DFT results

crystal & case & theory & ECN(Nb) & average bond distance of Nb to its bonded neighbors [Å] & ECN(O) & average bond distance of O to its bonded neighbors [Å] \\
\hline
polar orthorhombic (Pca21) Hf0.5Zr0.5O2 with In on 12.5% of the cation sites and Nb on 12.5% of the cation sites & stress-free, one quasi-random Hf12Zr12In4Nb4O64 cell & r²SCAN+rVV10 & 6.3 & 2.038 & 3.3 & 2.124 \\
(Gd, Nb)-codoped t-Hf0.5Zr0.5O2 (P42/nmc) with dopants on 12.5% and 12.5% of cation sites, respectively & zero external stress, random alloy modelled by one Hf12Zr12Gd4Nb4O64 SQS & r²SCAN+rVV10 & 4.3 & 1.916 & 3.1 & 2.127 \\